Q: What does rev-vdW-DF2//r2SCAN+rVV10 give for the removal of one surface atom as SiCl2(g) on Si(110), with one H on each top Si atom, after adsorbing 3.2 HCl per nm² (1.25 nm² cell) (remark: not checked against measurements; a rebuilt layer, which a real surface needn't reach; an upper bound)?
A: The removal energy at the easiest site found, with any ligands taken from the surface is 1.57 eV.